Calculations on the gas-phase dissociative ionization e⁻ + GeF(NH2)3 → GeF(NH2)2⁺ + NH2 + 2 e⁻ with B2GP-PLYP-D3(BJ)//ωB97X-D3(BJ) (remark: not checked against measurements) yield a thermodynamic threshold energy at 0 K of 10.85 eV.
With harmonic transition-state theory on rev-vdW-DF2, we obtain for the dissociation of adsorbed SiH4 into adsorbed SiH3 and H on the Co/Si-terminated CoSi(100) surface (remark: this method missed its lab check on barriers; the saddle has no imaginary mode on a rigid slab; it probably has a faster way to split; the saddle is mainly another motion than the bond's breaking) a base-10 logarithm of the forward reaction rate constant in s⁻¹ at 200 °C of 12.0, a base-10 logarithm of the forward reaction rate constant in s⁻¹ at 300 °C of 12.1, a base-10 logarithm of the forward reaction rate constant in s⁻¹ at 400 °C of 12.2, a log10 of the reverse rate coefficient in s⁻¹ per surface site at 300 °C, for unit coverages of the reacting species of 9.0 and a log10 of the reaction probability per incident gas molecule at 300 °C of 0.0.
Calculations on bare Cu(100) following iodine adsorption, 1.0 × 10¹⁴ cm⁻² I added (1.01 nm² slab cell) with r2SCAN+rVV10 yield an average Bader charge, before surface modification, on surface Cu atoms that receive 1 added I of -0.02 e, a mean net atomic charge (Bader) after modification, surface Cu with 1 added I neighbors of 0.07 e, an average initial length of the Cu–Cu back bonds left unbroken by the modification, for surface Cu atoms that bond to 1 added I of 2.499 angstrom and a ⟨d(Cu–Cu)⟩ of the intact back bonds after modification for surface Cu bonded to 1 of the added I atoms of 2.526 angstrom.
With harmonic transition-state theory on rev-vdW-DF2, we obtain for the reaction Sc(cyclo[CCHCHCHCH])* → Sc* + cyclo[CCHCHCHCH]* on Al/Sc-terminated Al3Sc(111) precovered with 13.8 Al per nm² (slab cell with a surface area of 1.16 nm²) (remark: this method missed its lab check on clean surfaces' barriers; DFT didn't follow the whole path) a log10 of the reverse rate coefficient in s⁻¹ per surface site at 300 °C, for unit coverages of the reacting species of 9.4.
Calculations on the reaction HfCp(NMe2)3 → Hf(C5H5)(NMe2)2* + NMe2* (HfCp(NMe2)3 = (cyclopentadienyl)tris(dimethylamido)hafnium) at a full inhibitor layer of butanoic acid (bound by nPrCOOH → C4H7O2* + ½ H2; 6.3 per nm²), less one molecule per cell, on bare Ru(0001) slab (10 Pa gas pressure, 1.57 nm² cell) with transition-state theory on r2SCAN+rVV10 (remark: not checked against measurements; from a constrained structure, not a true saddle; the final products' energy is unknown; with estimated vibrations) yield a log10 of the site-normalized net reaction rate in s⁻¹ at 150 °C, with competing channels neglected of -67.9, a log10 of the site-normalized net reaction rate in s⁻¹ at 250 °C, with competing channels neglected of -56.2 and a log10 of the site-normalized net reaction rate in s⁻¹ at 350 °C, with competing channels neglected of -48.3.
With HSE06 on r2SCAN geometries, we obtain for an O atom (bonded to 1 Ga and 3 Zn; 2.84 Å from the defect) at interstitial H (charge +1; as a hydroxyl; nearest metals Ga at 2.3 Å, In at 2.5 Å, Ga at 2.5 Å, Zn at 2.6 Å and Ga at 2.7 Å) in amorphous phase of InGaZnO4 (270 K/ps quench) (remark: such values missed their lab check; a learned potential made the glass) a ¹⁷O quadrupolar coupling constant C_Q of -3.26 MHz.
With ωB97X-D3(BJ), we obtain for the reactant complex of the gas-phase ligand exchange Ru(C2H5)Cp(CO)2 + AlCl3 → RuCpCl(CO)2 + Al(C2H5)Cl2 (S = 0) an entropy difference ΔS vs. free reactants (298 K, 1 bar) of -166.8 J/(mol K), an O–Al bond length (additional bond between the reactants) of 1.97 angstrom, a MBO of the extra O–Al bond between the two reactants of 0.48 and a Hirshfeld partial charge summed over the first reactant's atoms of 0.29 e.
With r2SCAN with HSE06 band edges, we obtain for a Ru_i center in ordered Ga0.125Al0.875N [No. 8] (ordered phase of the alloy) (remark: a lower state may be missing) a most positive stable charge of 3 e and a lowest stable charge state of -2 e.
With DFT-HSE06, we obtain for a Sn_La center in A-type La2O3 (each chemical potential set to the energy per atom of the pure element) (remark: a hybrid suits this metal reservoir poorly; not checked against measurements) a formation energy for E_F in the middle of the band gap of 5.64 eV, a favoured charge state with the Fermi energy at the middle of the band gap of 1 e, a formation energy (charge +1, Fermi level at VBM) of 3.00 eV and a formation energy (charge -1, Fermi level at VBM) of 8.89 eV.
With TASK on r2SCAN geometries, we obtain for diamond-structure Ge (Fd-3m) in which In replaces 0.781% of the atoms (N_In = 3.4×10²⁰ cm⁻³) (neutral dopants in a periodic supercell, undoped r2SCAN lattice parameters, without SOC, CBM taken at L) (remark: the same calculation in HSE06 missed its lab check; the band edge that is followed isn't the host's outermost in this method) a calculated shift in bandgap energy from the undoped to the doped crystal (host-like band edges) of -0.059 eV.
Calculations on an O atom (neighbours In at 2.05 Å (which has 5 O), In at 2.09 Å (5 O), In at 2.18 Å (6 O); 2.54 Å from the defect) at an O vacancy (charge 0; the missing O was bonded to 4 In; nearest metals In at 1.9 Å, In at 2.1 Å, In at 2.2 Å, In at 2.4 Å and Zn at 3.5 Å) in a-In-Zn-O (cation ratio In:Zn = 1:1) with HSE06 on r2SCAN geometries (remark: such values missed their lab check; a learned potential made the glass; it may ionize in a larger cell) yield a ¹⁷O quadrupolar coupling constant C_Q of -3.80 MHz and an asymmetry parameter η of the electric field gradient tensor of 0.48.
Calculations on the reaction O-H* + MoO2Cl2 → O-MoO2Cl* + HCl at a full inhibitor layer of benzotriazole (bound by benzotriazole + OH* → C6H4N3* + H2O; 3.6 per nm²) on amorphous Al2O3 with 7.2×10¹⁴ OH/cm² (in-plane cell area 1.11 nm²) with r2SCAN+rVV10 (remark: one patch of a glass that a learned potential made; the slab has a lower form) yield a reacting H···Cl separation at the transition state of 1.45 angstrom, a reacting Mo···O separation at the transition state of 2.06 angstrom, a reacting O···H separation at the transition state of 1.35 angstrom and a reacting Mo···Cl separation at the transition state of 3.35 angstrom.